Compound, Symmetry, Case, Method, Remark, Result
"amorphous mixed oxide of indium, gallium and zinc in the atomic proportions 1:2:1", -, "O atom (neighbours Ga at 1.90 Å (which has 4 O), Zn at 1.99 Å (4 O), Zn at 2.00 Å (5 O), In at 2.19 Å (5 O)), quench 5, defect-free, rearranged to lower energy, 1 eV broadening, energies calibrated to expt. ZnO peak", r²SCAN with a full core hole, such values missed their lab check; a learned potential made the glass, "O K-edge absorption threshold (taken at a cross-section of 0.25 Mb) 532.38 eV; spectral centroid E_c of the oxygen K-edge absorption in the range 528 to 548 eV 538.92 eV; E_peak (O K-edge XAS, peak 1 of 2) 535.0 eV; O K-edge absorption peak energy (2nd of 2 peaks) 541.4 eV"
InP, F-43m, "Ni on In's site at the P core of the Lomer edge dislocation, Burgers vector 1/2⟨110⟩, line along ⟨110⟩, glide plane (001), core structure: 5/7 ring, one defect per 16.7 Å of line", HSE06 on r²SCAN geometries, "the same calculation in r2SCAN missed its lab check in Si; includes the potential of a charged line, which depends on the cell; the crystal between the cell's cores is strongly sheared", "defect–dislocation binding energy at E_F = E_V + 0.44 eV, positive for attraction 0.80 eV; defect–dislocation binding energy at E_F = E_V + 0.91 eV, positive for attraction 0.80 eV"
a-InGaZnO4 (6.9 OH/nm²), -, "band of the O-H stretch of OH bonded to Al and Zn (one mode per cell) at the reacting site after the step O-AlCl2* + H2O → O-AlCl(OH)* + HCl (earlier: AlCl3 monomer binds at O-H and loses Cl as HCl), cell area 1.2 nm²", r²SCAN+rVV10, "one small patch, and a learned potential made the glass; noisy force constants; the product may have lower forms", Cartesian force constant of the bonded pair projected onto the bond axis 49.9 eV/Å²
adsorbed CHNH on Al/Ru-terminated RuAl(110), -, -, rev-vdW-DF2, -, "q_Bader(ads) -0.86 e; work-function difference between the surface with and without the adsorbate, one adsorbate per 1.01 nm² -0.41 eV; maximum harmonic vibrational wavenumber of the adsorbate 3342 1/cm"
decomposition of surface-bound CH3OH to surface-bound CH3O and H on Mo(110) with 4.5 coadsorbed N(CH3)2 per nm², -, surface cell area 1.12 nm², optB88-vdW//rev-vdW-DF2, "the same calculation in rev-vdW-DF2 missed its lab check on clean surfaces' barriers; the layer rearranges into a higher form than its reference, and a lower one may exist; any barrier to entering the layer is left out", "E_a,app (from the gas-phase reactant) -0.11 eV"
SiH3(NMe2) adsorbed on bare IrO2(110), -, "coverage 0.83 per nm², intact", r²SCAN+rVV10, "partly dissociated, with a bond stretched by over 18%; the thin slab distorts; at best metastable, as a reacted form is lower in r2SCAN+rVV10", "substrate deformation energy E_def,sub 0.74 eV; adsorbate deformation energy 1.59 eV; interaction energy between the deformed adsorbate and the deformed surface -5.70 eV; E_ads,nl (nonlocal dispersion part of the adsorption energy) -0.61 eV"
Ti5Si3, P6_3/mcm, "C_{i} diffusion, at the highest-energy saddle point for 3D diffusion, C coordinated by 2 Si and 3 Ti", r²SCAN, -, minimum C-Si distance 1.81 Å; minimum C-Ti distance 1.96 Å; separation of the carbon atom from the closest ideal C-neighboring silicon lattice site 1.23 Å; C jump distance 1.61 Å
"amorphous mixed oxide of indium, gallium and zinc in the atomic proportions 1:3:6", -, "H atom (neighbours Zn at 1.62 Å (which has 3 O), Zn at 1.92 Å (4 O); nearest O at 2.50 and 2.64 Å) at an O vacancy with one H 2.4 Å away (charge 0; as H on metal; the missing O was bonded to 1 Ga and 2 Zn; the metals nearest to the vacant site are Zn at 1.6 Å, Ga at 1.8 Å, Ga at 2.7 Å, Zn at 2.9 Å and Zn at 3.4 Å)", r²SCAN, not checked against measurements; a learned potential made the glass; this form is never the stable one in HSE06, ¹H a_iso 40.1 MHz; ¹H A-tensor principal value (smallest by absolute value) 37.5 MHz; intermediate-magnitude principal value of the ¹H hyperfine tensor 38.2 MHz; ¹H HFCC (largest-magnitude principal component) 44.5 MHz
"indium gallium oxide (amorphous, 2 In per 1 Ga)", -, "O atom (bonded to 2 In and 2 Ga; 3.07 Å from the defect) at interstitial H (charge +1; as a hydroxyl; nearest metals Ga at 2.5 Å, In at 2.7 Å, In at 2.8 Å, Ga at 3.1 Å and In at 3.1 Å)", LAK on r²SCAN geometries, such values missed their lab check; a learned potential made the glass; includes a lasting rearrangement of the glass, NQCC C_Q for ¹⁷O 2.01 MHz
GaSb, F-43m, "substitutional Be on the Ga site at the Ga-core 90° Shockley partial, Burgers vector 1/6⟨112⟩, line along ⟨110⟩, glide plane (111), core structure: glide set, with the double-period reconstruction, one defect per 17.3 Å of line", dielectric-dependent r²SCAN hybrid on r²SCAN geometries, "the same calculation in r2SCAN missed its lab check in Si; only the best place tried, as it's hardly bound or is repelled; includes the potential of a charged line, which depends on the cell; an electronic state is unsure", "dislocation binding energy of the defect with charge -1, positive if attractive -0.19 eV"
bare α-Al2O3(0001), -, "band of the antisymmetric Al-O stretch of O bonded to three Al and Mo (the higher in wavenumber of 2 such; one mode per cell) at the reacting site after the step MoF6 → MoF5* + F*, 1.4 nm² cell", rev-vdW-DF2, not checked against measurements; the product may have lower forms, out-of-plane IR intensity per cell 3.4 km/mol
zirconium interstitial in amorphous InGaZnO4, -, "q = +4, mean over supercells", PBEsol on r²SCAN geometries, not checked against measurements; a learned potential made the glass; a lower path may be missing, barrier for 10 Å migration out of its deepest site 3.73 eV
(101)-oriented alpha-cristobalite SiO2 with a silanol number of 4.9 OH/nm2 (all single silanols), -, "reaction O-H* + BCl3 + pyridine → O-BCl2* + pyridine·HCl (first ligand exchange), 1.63 nm² supercell", rev-vdW-DF2//r²SCAN+rVV10, r2SCAN+rVV10 missed its lab check on barriers; a higher saddle may lie on the way; the saddle covers only a later part of the step; the saddle covers only part of the step, backward activation energy from the adsorbed product complex 0.03 eV
isolated Mn adatom on Re(0001), -, -, r²SCAN+rVV10, -, "adatom–Re bond length (shortest) at the most stable site 2.63 Å; adsorption height at the most stable site, measured from the clean surface's topmost atom 2.10 Å; Bader charge at the lowest-energy site 0.52 e; magnitude of the adatom's Hirshfeld magnetic moment (spin only) at the lowest-energy site 4.54 μB; E_hcp − E_fcc 0.086 eV"
"gallium zinc oxide (amorphous, 2 Ga per 1 Zn)", -, "Zn atom (bonded to 3 O; to 4 O without the defect; 1.75 Å from the defect) at an O vacancy (charge 0; the missing O was bonded to 2 Ga and 1 Zn; nearest metals Ga at 1.6 Å, Zn at 1.8 Å, Ga at 2.3 Å, Ga at 2.5 Å and Zn at 3.4 Å)", r²SCAN, such values missed their lab check; a learned potential made the glass, ⁶⁷Zn quadrupole coupling constant (C_Q) 11.9 MHz; electric field gradient asymmetry parameter 0.39
gaseous Ni(NH2)2, -, -, ωB97X-D3(BJ), -, electric dipole moment 0.00 D
O vacancy capturing one H in amorphous Sn-Zn-O (Sn:Zn = 1:1), -, site-averaged value, HSE06 + transition-state theory with r²SCAN prefactors, a learned potential made the glass; not checked against measurements; only 4 of 12 sites gave a value, "log10(k/s⁻¹) of the lowest-barrier metal-to-metal H hop at 100 °C, q = +1 -2.1; log10(k/s⁻¹) of the lowest-barrier metal-to-metal H hop at 250 °C, q = +1 2.2; log10(k/s⁻¹) of the lowest-barrier metal-to-metal H hop at 400 °C, q = +1 4.6"
(100)-oriented TiN with 16.8 × 10¹⁴ chlorine atoms/cm² added to its bare surface, -, "recoil ejection of TiCl3 from the surface, 2.662 eV center-of-mass recoil of TiCl3 along the outward normal, with its Ti atom 1.69 Å below the highest atom and 3 Ti-Cl bonds to the substrate, cell area 0.71 nm², T = 0 K, one trajectory", r²SCAN molecular dynamics, "may be off, as the trajectory didn't conserve energy well", potential energy change ΔV at 30.45 fs along the trajectory 0.63 eV; potential energy change ΔV at 66.94 fs along the trajectory 1.41 eV; potential energy change ΔV at 131.5 fs along the trajectory 1.89 eV; potential energy change ΔV at 235.36 fs along the trajectory 1.70 eV; potential energy change ΔV at 330.79 fs along the trajectory 1.97 eV
HfZrO4, Pc, "La on Zr's site next to N on O's site, polar orthorhombic phase, Hf and Zr in alternate (001) planes, charge +1, spin 1/2, on the O site with 2 Hf and 2 Zr at a mean 2.19 Å, about C1 symmetry, nucleus: Zr with 6 O at 1.97 to 2.25 Å and 1 N at 2.17 Å, 2.17 Å from the atom with the most spin", DD-PBE0 on HSE06 geometries, -, net spin within the atom's Voronoi cell -0.007 electrons
Al0.25Ga0.75N with Si3N4 films on its polar faces, -, N atom (bonded to 4 Si at 1.73 to 1.97 Å; 3.0 Å from the defect's centre; 4.1 Å into the amorphous Si3N4 from the interface at the N face (000-1) of Al0.25Ga0.75N) at interstitial H (charge -1; 5.4 Å into the amorphous Si3N4 from the interface at the N face (000-1) of Al0.25Ga0.75N) in a stack, HSE06 ΔSCF, atoms' shifts narrowly missed their lab check; one small model of the interface; includes a wider rearrangement of the stack, "E_B(N 1s, with defect) − E_B(N 1s, same atom without defect) 1.23 eV"
"gallium zinc oxide (amorphous, 1 Ga per 5 Zn)", -, "Ga atom (bonded to 4 O; 3.60 Å from the defect) at an O vacancy (charge 0; the missing O was bonded to 2 Ga and 1 Zn; nearest metals Ga at 1.6 Å, Ga at 1.8 Å, Zn at 2.5 Å, Zn at 3.0 Å and Zn at 3.4 Å)", r²SCAN, such values missed their lab check; a learned potential made the glass, nuclear quadrupole coupling constant C_Q of ⁷¹Ga -15.5 MHz; electric field gradient asymmetry parameter 0.36
AuAl2, Fm-3m, "freestanding 2.97-nm-thick (110)-oriented thin film, 14-atomic-layer film with current flowing along [1-10] at 300 K", r²SCAN, not checked against measurements, "ballistic Landauer conductance per width 25.1 G₀/nm; G_ballistic/A 0.655 ×10¹⁵ S/m²; (G_bal/A)/(G_bal/A)_bulk 0.919; bulk-normalized conductivity (CRTA, same τ as bulk) 0.799"
clean aluminum (111) surface, -, "ordered monolayer of the thiol C6HF5S (R-SH → RS* + ½ H2, R = pentafluorophenyl), coverage 4.15 molecules nm⁻², 2 per surface cell", optB88-vdW on rev-vdW-DF2 geometries, this kind of calculation missed its lab check; such changes were mostly too negative; noisy by about 0.05 eV; a thicker slab binds a little more weakly, coating-induced work function change 1.17 eV
Cu_5 on clean Si(100)-p(2×2) with buckled dimers, -, "lowest-energy isomer identified, without surface reaction", rev-vdW-DF2, the same calculation in r2SCAN+rVV10 missed its lab check; may include a change of the surface itself; an atom lies within the surface; includes the cost of raising sunken adatoms to the surface; the intact adatom is only metastable; rests on an intact structure that is metastable against reacting with the surface, energy released per atom when isolated adatoms aggregate into the cluster (positive if exothermic) 0.21 eV; energy cost of splitting off one atom as an isolated adatom 0.28 eV
single Sc impurity in porous organosilicate glass (SiCOH) with methyl groups numbering two-thirds of the Si atoms, -, E_F halfway between the valence and conduction band edges, PBEsol on r²SCAN geometries, not checked against measurements; the glass is a bond-switching model; a higher charge may be more stable, preferred charge state 1 e
"surface reaction SiH2I2* → SiHI2* + H* over PtSi(011), Si-terminated, axes b < a < c, with a preadsorbed I density of 6.3 per nm²", -, surface cell area 1.58 nm², RPBE//rev-vdW-DF2, -, "E_a,app (from the gas-phase reactant) 3.55 eV"
monoclinic HfO2, P2_1/c, "Sn_{Hf}-Si_{Hf} pair, charge -1, spin 1/2, about C1 symmetry, nucleus: Hf with 7 O at 2.05 to 2.26 Å, 4.02 Å from the atom with the most spin", PBEsol on HSE06 geometries, this charge is never the stable one, net spin within the atom's Voronoi cell 0.009 electrons
"thermal ALD of ZrSi2 on Si-terminated ZrSi2(021) (axes c < a < b) from ZrBr4, then Si3H8", -, "doses: 10 Pa for 2 s then 100 Pa for 10 s, with 5 s purges", a mean-field microkinetic model on RPBE//rev-vdW-DF2 (worse than guessing on published processes), "this model missed its lab check; some by-products' volatility is assumed; no growth of ZrSi2; that may be false, as this functional puts deposition too far uphill", "net GPC (Si, 100 °C) 0.00 atoms/nm²; net GPC (Zr, 100 °C) 0.00 atoms/nm²; net GPC (Si, 200 °C) 0.00 atoms/nm²; net GPC (Zr, 200 °C) 0.00 atoms/nm²; net GPC (Si, 300 °C) 0.00 atoms/nm²; net GPC (Zr, 300 °C) 0.00 atoms/nm²"
α-quartz GeO2, -, "B_{i} diffusion, path: the lowest for long-range travel along one line, charge +3", HSE, depends on the cell's size; not checked against measurements, E_m 0.59 eV
gas-phase dissociation Co(vtms)(CO)(NO) → Co(CO)(NO) + SiMe3(vinyl), -, vtms: vinyltrimethylsilane, PBE0-D3(BJ)//ωB97X-D3(BJ), not checked against measurements, energy required to break the bond at T = 0 K 1.59 eV
Nb, -, "Va_{Nb}-mediated Ta_{Nb} diffusion, path: the lowest for long-range travel", GGA-PBEsol, this method makes the host too soft in shear; an unconfirmed saddle; this method missed its lab check, "activation energy for migration under hydrostatic strain, volume change -1.5% 0.549 eV; activation energy for migration under hydrostatic strain, volume change +1.5% 0.559 eV; migration energy at -2% biaxial strain in the (110) plane for the most favorable orientation 0.459 eV; migration energy at +2% biaxial strain in the (110) plane for the most favorable orientation 0.487 eV; diffusion barrier for the most favourable orientation under uniaxial [100] loading, strain -1% 0.543 eV; diffusion barrier for the most favourable orientation under uniaxial [100] loading, strain +1% 0.543 eV"
NaCl-type BaO with 1 Ca substituted for Ba per 16 formula units, -, "R3m, relaxed at zero stress, pseudocubic axes a ≤ b ≤ c, monodomain, mechanically clamped response at 0 K", r²SCAN+rVV10 with PBEsol's Born charges and ε∞, "this method missed its lab check; a very soft mode makes the permittivity uncertain along one axis; the cell is polar, so this may be a frozen ferroelectric's response", lowest principal static k-value 68.2; middle eigenvalue of the static dielectric tensor 108; ε_static (largest eigenvalue) 108